We ran LAK ΔSCF on r²SCAN geometries on an In atom (neighbours O at 2.02, 2.05, 2.13, 2.14 and 2.62 Å; nearest metal Zn at 3.08 Å; 2.41 Å from the defect) at an O vacancy (charge +2; the missing O was bonded to 3 In and 1 Zn; nearest metals In at 2.2 Å, In at 2.4 Å, In at 2.8 Å, In at 3.3 Å and Zn at 3.5 Å) in underdense amorphous InGaZnO<sub>4</sub> of density 5.53 g/cm³ (remark: not checked against measurements; a learned potential made the glass; includes a lasting rearrangement of the glass; without the cell's charged background, about 0.2 eV higher per unit of positive charge) and found that its XPS chemical shift ΔE<sub>b</sub> of the In 3d level relative to its mean in the defect-free film is 0.15 eV.